Co2 Ir1 Ni1 in P4/mmm, no. 123 by r²SCAN -> lattice constant a 3.593 angstrom, lattice constant c 3.672 angstrom
Pd3 Ta1 in Pmmn, no. 59 by r²SCAN -> lattice constant a 4.564 angstrom, b-axis lattice constant 5.491 angstrom, lattice constant c 4.858 angstrom, density 13.65 g/cm3, mean nearest-neighbour distance 2.745 angstrom, closest atom–atom distance 2.744 angstrom
Mg2Ag5Cu in Pbam, Zn substituting for Mg, 1 in 8 by r²SCAN -> lattice constant a 5.744 angstrom, b-axis lattice constant 11.33 angstrom, lattice constant c 4.080 angstrom, doped-site bond distance d_avg, averaged over the 12 nearest neighbours 2.838 angstrom, change in average atomic volume -0.780 %
Al1 Pd9 Zr2 in P4/mmm, no. 123 by r²SCAN -> lattice constant a 3.972 angstrom, lattice constant c 11.79 angstrom
CoNiSi4 in Pmmn, Al substituting for Co, 1 in 4 by r²SCAN -> lattice constant a 3.830 angstrom, b-axis lattice constant 5.437 angstrom, lattice constant c 7.643 angstrom, doped-site bond distance d_avg, averaged over the 8 nearest neighbours 2.484 angstrom, change in average atomic volume 4.973 %
zincblende GaP in F-43m, no. 216, scandium replacing gallium, 1 in 16 by r²SCAN -> lattice constant a 5.485 angstrom, doped-site bond distance d_avg, averaged over the 4 nearest neighbours 2.521 angstrom, change in average atomic volume 1.841 %
Ac3 I1 O4 in P4/mmm, no. 123, tellurium replacing iodine, 1 in 4 by r²SCAN -> lattice constant a 4.261 angstrom, lattice constant c 10.17 angstrom, doped-site bond distance d_avg, averaged over the 20 nearest neighbours 4.062 angstrom, change in average atomic volume -0.583 %
Mg2C in Fm-3m, Ag substituting for Mg, 1 in 16 by r²SCAN -> lattice constant a 5.432 angstrom, doped-site bond distance d_avg, averaged over the 4 nearest neighbours 2.455 angstrom, change in average atomic volume 0.989 %
Bi1 In1 Sn1 in P3m1, no. 156 by GGA-PBEsol -> lattice constant a 3.419 angstrom, lattice constant c 8.224 angstrom
Pd2AsTe in P21/c, Ge substituting for As, 1 in 8 by r²SCAN -> lattice constant a 8.216 angstrom, b-axis lattice constant 6.559 angstrom, lattice constant c 5.887 angstrom, doped-site bond distance d_avg, averaged over the 7 nearest neighbours 2.631 angstrom, change in average atomic volume -0.231 %
orthorhombic MgSiO3 perovskite, germanium replacing magnesium, 1 in 8 by HSE -> lattice constant a 4.947 angstrom, b-axis lattice constant 6.925 angstrom, lattice constant c 4.814 angstrom, doped-site bond distance d_avg, averaged over the 8 nearest neighbours 2.323 angstrom, change in average atomic volume 2.016 %
Al3 N8 Sc5 in P2/m, no. 10 by r²SCAN -> lattice constant a 6.128 angstrom, b-axis lattice constant 3.075 angstrom, lattice constant c 8.708 angstrom